Calculated properties

* O3≡Si• dangling bond near the SiO2/Si0.75Ge0.25(110) interface, with the Si0.75Ge0.25 pseudomorphically strained to Si, 4.3 Å into the amorphous SiO2 from interface 2, total charge 0, reaction: Si• + H2S → Si-SH + H: HISS (remark: one path at one site in one model; the bonds that change differ from those named; only one step of a longer route, starting from an intermediate; not checked against measurements) TS energy referenced to the separated reactants, neutral dangling bond and gas-phase H2S 0.96 eV, final-state energy on the reaction path, measured from the unreacted neutral dangling bond and isolated H2S 0.36 eV
* a Si dangling bond (backed by two Si and one O) near the interface of HfO2 on Si(001), 0.4 Å into the Si from interface 1, the upper (001) face of Si against HfO2, total charge 0, reaction: Si• + H2S → Si-SH + H: HISS (remark: one path at one site in one model; the bonds that change differ from those named; the released atom ends up bonded, not free; not checked against measurements) TS energy referenced to the separated reactants, neutral dangling bond and gas-phase H2S 0.87 eV, final-state energy on the reaction path, measured from the unreacted neutral dangling bond and isolated H2S 0.38 eV